DFT results

- monoclinic Cs$_{4}$Na$_{3}$SrSbTe$_{3}$ (C2/m): HSE06+D3 mean atomic volume 39.1 Å^3/atom
- rhombohedral MgHfAs$_{2}$ (R$\bar{3}$m): r2SCAN meta-GGA shear modulus 50 GPa, Young's modulus 126 GPa
- Ge3SiO8 (P21/c): HSEsol calculated band gap 4.75 eV
- Hf2Al4C5 (R-3m): r2SCAN meta-GGA net magnetization 0.00 μB/atom
- orthorhombic La$_{2}$PbBi (Cmcm), (010)-oriented surface: r2SCAN meta-GGA (remark: on the La side of (010), next to La) dissociative chemisorption energy of NH$_{3}$ with fragments on neighbouring sites at the r²SCAN level -1.46 eV
- rhombohedral NiSnO$_{3}$ (R32): HSE06 hybrid DFT mean atomic volume 11.1 Å^3/atom
- monoclinic BaPa$_{2}$O$_{6}$ (C2/m): r2SCAN meta-GGA clamped-ion permittivity ε$_{∞}$ computed with the r2SCAN functional 5.15
- Mg4TiNbRh4 (Cmmm): r2SCAN meta-GGA D$_{calc}$ 6.58 g/cm^3, ΔE vs. competing phases 23 meV per atom, cohesive energy of the solid 4.55 eV/atom, electronic DOS g(E$_{F}$) 0.28 per eV per atom
- triclinic SbAs$_{7}$O$_{20}$ (P1): r2SCAN+rVV10 shear modulus 51 GPa, Young's modulus 130 GPa
- tetragonal Ti$_{2}$V$_{5}$W$_{2}$Cd$_{5}$ (P4/mmm): r2SCAN meta-GGA calculated band gap 0.00 eV
- tetragonal Pd$_{7}$Se$_{6}$ (P4/mmm): r2SCAN meta-GGA shear modulus 32 GPa, Young's modulus 86 GPa
- rhombohedral MgHgSeS (R3m): r2SCAN meta-GGA compression modulus 53 GPa